Calculated properties

| Crystal | Space group | System | Theory | Density of states N(E) averaged over approximately EF ± 0.2 eV [states/eV per atom] |
|---|---|---|---|---|
| ordered W0.5Mo0.5Te2 | Pmn21 | two-dimensional (2D) nanosheet, 1-layer | PBE+D3(BJ) | 0.193 |
| Ti4Al2CN | P-3m1 | (10-10) surface, 10.4 Å film | DFT-PBE | 0.708 |
| C14 HfAl2 | P63/mmc | (10-10) surface, 9.0 Å film | DFT-PBEsol | 0.488 |
| moncheite (PtTe2) | - | (11-20) slab, thickness t = 8.1 Å | DFT-PBE | 0.629 |